Calculated properties

Compound; Symmetry; Functional; Result
NaNCO; R3̄, no. 148; DFT (r2SCAN); "a 16.16 Å; lattice parameter c 5.664 Å; ρ 1.517 g cm⁻³; avg. NN distance rNN 1.493 Å"
indium gallium aluminum arsenide (In₂Ga₂Al₃As₇); R3m, no. 160; r2SCANh; calculated lowest direct bandgap 1.266 eV